Simulation summary

r2SCAN+rVV10 with HSE06 band edges run on CaI₂(0001)/Ca₂AsI(0001) heterointerface finished: Ev(CaI₂) - Ev(Ca₂AsI) = -1.69 eV, Ec(CaI₂) - Ec(Ca₂AsI) = 0.480 eV
r2SCAN+rVV10 run on Fm-3m TiN(100) on Pnma ZrPtGe(001) finished: work of interfacial separation = 1.75 J/m2, d_min (film–substrate) = 2.14 Å, contact potential difference (CPD) = -1.66 eV
r2SCAN+rVV10 run on La₄Ti₃O₁₂(101̄4) on BaTe(100) finished: work of interfacial separation = 0.701 J/m2, d_min (film–substrate) = 2.47 Å, interface dipole = -0.0620 eV
r2SCAN+rVV10 run on Ta(110) on NaTaO3(120) (orthorhombic perovskite structure) (remark: this method failed a lab check: a work of adhesion's change between two substrates) finished: work of separation (WoS) = 1.97 J/m2, work of adhesion Wad (at most 2γ_metal) = 1.97 J/m2, wetting angle = 108 degrees
r2SCAN+rVV10 run on Pt(111) on a TiO2-ended SrTiO₃(001) (cubic perovskite type) substrate finished: interlayer distance at the interface = 2.24 Å
r2SCAN+rVV10 with HSE06 band edges run on P4/nmm BiOCl(001) on R-3m NaYS2(10-14) finished: Ev(BiOCl) - Ev(NaYS₂) = -2.22 eV, Ec(BiOCl) - Ec(NaYS₂) = -2.04 eV
r²SCAN run on Na₄Mg₃CdZn₄Al₄S₁₆ (I4̄, #82) finished: volume per atom = 22.0 Å³/atom
r2SCAN+rVV10 with HSE06 band edges run on CaSe(100)/SrS₂(001) heterointerface finished: Ev(CaSe) - Ev(SrS₂) = 1.14 eV, Ec(CaSe) - Ec(SrS₂) = 1.61 eV